Computed values

According to hybrid DFT (HSE06), Y3US6 (P21/m) has a calculated minimum vertical gap between the valence and conduction bands of 0.25 eV.
At the DFT (r2SCAN) level, Sc2Ge3 (Immm) shows an elastic stiffness C11 of 145 GPa, an elastic stiffness C12 of 67.5 GPa, an elastic stiffness C13 of 57.8 GPa, an elastic stiffness C22 of 130 GPa, an elastic stiffness C23 of 39.0 GPa and an elastic stiffness C33 of 194 GPa.